DFT results

r²SCAN gives HfAlC2 (P4/mmm) a formation energy per atom of -0.2 eV atom⁻¹.
r²SCAN predicts that stannite Cu2HgGeS4 (I-42m) has a formation energy per atom of -0.4 eV atom⁻¹.
MS1 gives Ca2AlNO2 (Cmc2_1) a formation energy per atom of -2.3 eV atom⁻¹.
PET-OMat-S (machine-learned potential) gives W2Mo2Si5Ge3 (I4mm) a formation energy per atom of -0.2 eV atom⁻¹.
rev-vdW-DF2 gives MgGa2Te4 (I-4) (remark: doubtful: it includes the strain energy of another functional's geometry) a formation energy per atom of -0.5 eV atom⁻¹.
SCAN+rVV10 predicts that Na4Br3F (Pm-3m) has a formation energy per atom of -2.1 eV atom⁻¹.
GGA-PBEsol gives ZnScGaSe2STe (P1) a formation energy per atom of -0.8 eV atom⁻¹.
rSCAN predicts that RaNiBr6 (R-3m) (remark: doubtful: it includes the strain energy of another functional's geometry) has a formation energy per atom of -1.2 eV atom⁻¹.